NiV3B5 in Cmcm / DFT-r2SCAN / bulk modulus 290 GPa